First-principles data

Calculations on YMnCu4 (F-43m) with r²SCAN yield an E_form of -0.2 eV/atom. Calculations on CsLiYTe3 (Cmcm) with r²SCAN yield a lowest plasma energy Ep over electric-field directions of 1.13 eV, a principal plasma energy ratio ħω_p,mid/ħω_p,max of 0.59, a solar absorptance αs (flat surface) of 72 %, a localised surface plasmon Q factor (−ε1/ε2) for 1550 nm light of 0.84, an optical reflectance for 1550 nm light of 62 % and a difference in reflectivity between polarization directions at a wavelength of 1550 nm of 42 points. With r2SCAN+U, we obtain for CuAlSiO4 (R-3) a bulk modulus B0 of 127 GPa. With GGA-PBEsol, we obtain for La2Zn3Ga5 (P-4m2) a total magnetic moment per atom of 0.0 μB per atom. With optB86b-vdW, we obtain for Ba1 Pt3 Zn2 (#63) a total magnetic moment per atom of 0.0 μB per atom. Calculations on InSbSe (Pnma) with rev-vdW-DF2 yield a crystal density of 5.76 g cm⁻³ and a ΔE vs. competing phases of 26 meV atom⁻¹. Calculations on Ba3 O12 Ru4 (#229) (double counting: following, bands: r2scan, kelvin: 600) with r2SCAN+DMFT at 600 K, paramagnetic, with an assumed rate for phonons yield a ρ_DMFT(600 K) of 148 μΩ cm. Calculations on Mg1 O4 Ti2 (#76) with r2SCAN+U yield an E_form of -3.1 eV/atom. With the Boltzmann equation for a metal (r2SCAN, scaled by Ziman's formula, with PBEsol's spin-orbit correction), we obtain for Hf1 N2 Zr1 (#194) (spin-orbit: if heavy) a r2SCAN Ziman electron-phonon resistivity at 77 K, SOC-corrected where applicable of 3.25 μΩ cm. Calculations on Mg12 N3 Sc2 (#166) with phonons alone in PBEsol, at 300 K yield an electron mean free path at 300 K of 16.6 nm. With r²SCAN, we obtain for Al1 Hg2 K1 Te4 (#20) a crystal density of 5.84 g cm⁻³, a ΔE vs. competing phases of 45 meV atom⁻¹ and a cohesive energy of 2.34 eV/atom. With Boltzmann equation in r2SCAN+rVV10, we obtain for In2 Li1 P1 Te2 (#119) (temperature: 300) an average lattice thermal conductivity at 300 K from the Boltzmann transport equation with r2SCAN of 7.66 W m-1 K-1, a minimum over directions of the lattice thermal conductivity (LTC) at 300 K using r²SCAN with a dispersion correction of 3.26 W m-1 K-1, a lattice thermal conductivity anisotropy κ_max/κ_min at 300 K (dispersion-corrected r2SCAN) of 3, a r2SCAN+vdW average phonon linewidth-to-frequency ratio at 300 K of 1.0 % and a proportion of κL due to wave-like phonon tunnelling at 300 K (Boltzmann equation, r2SCAN) of 0.73 %.